When oxygen vacancy near the a-HfO2/a-InGaZn4O7 interface (distance to interface 2 = 0.9 Å, in a-InGaZn4O7, nearest neighbors 1 × Hf, 1 × In, 2 × Zn) is calculated with HISS (remark: one site in one model; the same calculation in HSE06 missed its lab check), the defect level (+1/0) above E_V of a-InGaZn4O7 is 2.20 eV.
We ran HISS on missing O atom with H added, near the boundary of amorphous Al2O3 on amorphous InGaZn4O7 (in the amorphous InGaZn4O7, 2.2 Å away from interface 1) (remark: one site in one model; a metastable level in HSE06; the glass itself may hold the carrier; the passivant doesn't stay bonded at the defect; includes a wider rearrangement of the stack; its depth differs with its charge; the same calculation in HSE06 missed its lab check) and found that its defect level (+3/+2) above E_V of a-InGaZn4O7 is 2.77 eV.